DFT results

r²SCAN gives Fe1 Pd6 Zr1 [P4/mmm] a real relative permittivity (n² − k²) at 633 nm of 15 and an imaginary part of the relative permittivity at 633 nm of 33.
r²SCAN gives Li2 Sc2 Se6 Zr1 [C2/m] a formation energy of -1.75 eV atom⁻¹.
r²SCAN+rVV10 gives Cu2 Mo1 Se4 [P-42m] an E above hull of 45 meV atom⁻¹, an energy of cohesion of 3.97 eV atom⁻¹ and a volumetric mass density of 5.40 g cm⁻³.
r²SCAN gives Ba1 P1 Pt1 Zn2 [I4mm] a volume of 20.4 A^3/atom.
r²SCAN+rVV10 gives P1 Te3 Y4 [I4/mmm] a density of states at the Fermi level with spin-orbit coupling of 0.39 per eV per atom.
r²SCAN + SOC gives CsMnRhCl6 [P312] a MAE density of 0.012 MJ/m³, an anisotropy energy E_ani of 0.019 meV per magnetic atom and a spin part of the magnetisation of 0.22 T.
r²SCAN gives Ag7 Ga5 La1 [Imm2] a principal EFG component Vzz at the La site of -0.53 ×10²¹ V/m², a ηQ(La) of 0.08, a magnitude of e²qQ/h at the La site of 2.63 MHz and a highest-frequency La NQR line of 0.563 MHz.
r²SCAN predicts that Ta2NiPd6 [P42/mnm] has a CIELAB lightness L* of 79, a CIE 1976 a* coordinate of 0.00, a b* value of -1 and a C* value in CIELAB color space of 1.
r²SCAN predicts that Al2 Mg1 Zn6 [Immm] has a Zn 3d projected DOS at the Fermi level (states/eV per Zn atom) of 0.009 and an Al 3p projected DOS at the Fermi level (states/eV per Al atom) of 0.23.
r²SCAN+rVV10 shifted to the HSE06 gap gives Li2AgScI6 [R3] a static refractive index n(0) of 2.16, a high-frequency dielectric constant of 4.67, a n(589 nm) of 2.27, a Δn (long-wavelength limit) of 0.018, a birefringence at 589 nm of 0.022 and an Abbe number of 12.
r²SCAN gives Ac2Pa2O7 [Fd-3m] an energy separation ΔE to the next valence band of 0.21 eV.
r²SCAN+rVV10 predicts that C9H7AgN2 [P21] has a first-neighbor distance r(C–H) of 1.08 Å, a first-neighbor distance r(C–N) of 1.35 Å, a dNN(C–C) of 1.37 Å and a first-neighbor distance r(Ag–N) of 2.08 Å.
r²SCAN predicts that Rh1 Ta1 Ti1 W1 [P4mm] has a Ti 3d PDOS per atom integrated over occupied states of 2.8, a Ti 3d-band center vs. EF (occupied states) of -2.07 eV, a Ta 5d PDOS per atom integrated over occupied states of 3.9, a Ta 5d-band center vs. EF (occupied states) of -2.93 eV, a W 5d PDOS per atom integrated over occupied states of 5.1 and a W 5d-band center vs. EF (occupied states) of -2.20 eV.
r²SCAN gives Al1 Hf1 Ti2 [Cmcm] a bare plasma frequency ωpl of 1.48 eV, an RMS Fermi velocity of 2.26 ×10⁵ m/s, an interconnect figure of merit ρλ of 56.0 ×10⁻¹⁶ Ω m², a minimum plasma frequency of 1.33 eV, a maximum plasma energy ħω_p of 1.65 eV and a product of resistivity and electron mean free path along the most favourable axis of 44.3 ×10⁻¹⁶ Ω m².
r²SCAN predicts that half-Heusler MnPtSn [F-43m] has an Im ε_inter at ħω = 3 eV of 9.9 and an Im ε_inter at ħω = 5 eV of 6.5.
r²SCAN+rVV10 predicts that YInSe2 [R3m] has a volume of 28.2 A^3/atom.